1. BaPdAg (space group C2/m): r²SCAN Bader volume averaged over Ba sites 28.1 Å³, Bader volume averaged over Pd sites 24.9 Å³, Bader volume averaged over Ag sites 27.7 Å³
2. Au$_3$As (space group Pmmn): r²SCAN stiffness coefficient c$_{11}$ 254 GPa, stiffness coefficient c$_{12}$ 65.3 GPa, stiffness coefficient c$_{13}$ 47.7 GPa, stiffness coefficient c$_{22}$ 70.2 GPa, stiffness coefficient c$_{23}$ 60.0 GPa, stiffness coefficient c$_{33}$ 82.9 GPa